Formula; Symmetry; Theory; Remark; Energy relative to the Cm structure [meV/atom]
ordered Ga₀.₅Al₀.₅N; No. 156; rSCAN; doubtful: it includes the strain energy of another functional's geometry; 2.86